- GaAl5N3P3 (Cm), -1% biaxial strain in the (001) plane: MACE-MPA-0 (machine-learned potential) volume 14.9 Å³/atom
- PtAgCuAl intermetallic (Pmmm, #47): MACE-MPA-0 (machine-learned potential) volume 14.6 Å³/atom
- ScYN2 (scandium yttrium nitride) (P4/mmm, #123): DFT (PBE) volume 13.2 Å³/atom
- Bi5Sb3 (R3m): PW91 volume 35.2 Å³/atom